At the transition-state theory on optB88-vdW//r2SCAN+rVV10 (no better than guessing on published processes) level, the initial uptake of bis(N,N'-diisopropylacetamidinato)manganese with no inhibitor on bare TiN(100) compared with a-Si3N4 terminated by 4.3 NH2 and 4.3 NH groups per nm² (precursor partial pressure 10 Pa) (remark: r2SCAN+rVV10 missed its lab check on sticking probabilities; first steps on ideal surfaces, not a film's selectivity; one patch of a glass that a learned potential made; the slab has a lower form; this approach missed its lab check on selectivity; uptake on Si3N4 may be too high; uptake on TiN(100) may be too high) shows a log₁₀(r(TiN(100))/r(Si3N4)), T = 150 °C of 1.1, a log₁₀(r(TiN(100))/r(Si3N4)), T = 250 °C of 1.2 and a log₁₀(r(TiN(100))/r(Si3N4)), T = 350 °C of 1.2.